Calculated properties

Crystal	Symmetry	System	Functional	Remark	Isotropic part of the ⁷⁵As hyperfine interaction [MHz]	Axial hyperfine interaction parameter b for ⁷⁵As (where A∥ = a + 2b) [MHz]
zinc-blende gallium arsenide	F4̄3m, #216	nitrogen in an interstitial position, charge 0, spin 1/2, about C2v symmetry, nucleus: As with 1 N at 1.78 Å and 2 Ga at 2.41 Å, with the most spin	DD-PBE0 on HSE06 geometries	the isotropic part lacks core polarization	43.7	214